Octylphosphonic acid adsorbed on methylated a-SiO₂ (SiOCH model) with 2.8 Si-CH₃ and 1.4 OH per nm² (simulation cell cross-section 2.90 nm²) was studied in HSE06-D3(BJ)//r2SCAN+rVV10 (remark: not checked against measurements; one patch of a glass that a learned potential made; the slab may have a lower form), where its molecular adsorption energy (negative if bound) equals -1.61 eV.
Within optB88-vdW//r2SCAN+rVV10, bis(ethylcyclopentadienyl)ruthenium adsorbed on a full inhibitor layer of butylphosphonic acid (bound by BuPO3H2 → PC4H10O3* + ½ H2; 5.7 per nm²), less one molecule per cell, on Ru (0001), bare (simulation cell cross-section 1.57 nm²) (remark: not checked against measurements; the reference layer relaxed to a lower form) is found to have a molecular adsorption energy (negative if bound) of -0.95 eV.
Within rev-vdW-DF2//r2SCAN+rVV10, Si2Cl6 adsorbed on W (110), bare (simulation cell cross-section 1.13 nm²) (remark: this method missed its lab check on desorption; a lower, reacted state exists) is found to have a molecular adsorption energy (negative if bound) of -0.66 eV.